DFT results

Ge-I, substitutional Ni, neutral charge state, defect density 1×10²⁰ cm⁻³ by r²SCAN + T-matrix and Boltzmann transport (remark: this method missed its lab check; rough, as its electronic state depends on the k-points) => mode-averaged phonon scattering rate at 0.5 THz due solely to defect-induced mass disorder 0.00040 ns⁻¹, mode-averaged phonon scattering rate at 1 THz due solely to defect-induced mass disorder 0.0071 ns⁻¹, mode-averaged phonon scattering rate at 1.5 THz due solely to defect-induced mass disorder 0.047 ns⁻¹, mode-averaged phonon scattering rate at 2 THz due solely to defect-induced mass disorder 0.36 ns⁻¹, mode-averaged phonon scattering rate at 3 THz due solely to defect-induced mass disorder 1.4 ns⁻¹, mode-averaged phonon scattering rate at 4 THz due solely to defect-induced mass disorder 0.76 ns⁻¹
bixbyite In2O3 (Ia-3), Ca on In's site, C2-symmetric In site, charge +1, no free-carrier scattering, 1e20 defects/cm³ by HSE06 (partly with r²SCAN force constants) + T-matrix and Boltzmann transport (remark: the same calculation in r2SCAN missed its lab check on dopants that give free carriers) => mode-averaged phonon scattering rate at 0.5 THz due solely to defect-induced mass disorder 0.0061 ns⁻¹, mode-averaged phonon scattering rate at 1 THz due solely to defect-induced mass disorder 0.092 ns⁻¹, mode-averaged phonon scattering rate at 1.5 THz due solely to defect-induced mass disorder 0.45 ns⁻¹, mode-averaged phonon scattering rate at 2 THz due solely to defect-induced mass disorder 1.4 ns⁻¹, mode-averaged phonon scattering rate at 3 THz due solely to defect-induced mass disorder 7.2 ns⁻¹, mode-averaged phonon scattering rate at 4 THz due solely to defect-induced mass disorder 28 ns⁻¹
diamond (C), substitutional Ti, defect charge -1, spin moment 1 μ_B, 1×10²⁰ defects per cm³, phonon-electron scattering not included by r²SCAN + T-matrix and Boltzmann transport (remark: this method missed its lab check on dopants that give free carriers; leaves out scattering by the defect's spin or reorientation; rough, as its electronic state depends on the k-points) => mode-averaged phonon scattering rate at 4 THz due solely to defect-induced mass disorder 0.46 ns⁻¹, mode-averaged phonon scattering rate at 6 THz due solely to defect-induced mass disorder 3.1 ns⁻¹, mode-averaged phonon scattering rate at 8 THz due solely to defect-induced mass disorder 17 ns⁻¹, mode-averaged phonon scattering rate at 12 THz due solely to defect-induced mass disorder 310 ns⁻¹, mode-averaged phonon scattering rate at 16 THz due solely to defect-induced mass disorder 100 ns⁻¹, mode-averaged phonon scattering rate at 24 THz due solely to defect-induced mass disorder 73 ns⁻¹
β-Ga2O3 (C2/m), Cd atom occupying a Ga lattice site, 1×10²⁰ defects per cm³ on octahedral gallium sites, each of charge -1, ignoring scattering by free electrons and holes by PBEsol (partly with r²SCAN force constants) + T-matrix and Boltzmann transport (remark: the same calculation in r2SCAN missed its lab check on dopants that give free carriers) => mode-averaged phonon scattering rate at 1.5 THz due solely to defect-induced mass disorder 0.22 ns⁻¹, mode-averaged phonon scattering rate at 2 THz due solely to defect-induced mass disorder 1.0 ns⁻¹, mode-averaged phonon scattering rate at 3 THz due solely to defect-induced mass disorder 10 ns⁻¹, mode-averaged phonon scattering rate at 4 THz due solely to defect-induced mass disorder 21 ns⁻¹, mode-averaged phonon scattering rate at 6 THz due solely to defect-induced mass disorder 9.5 ns⁻¹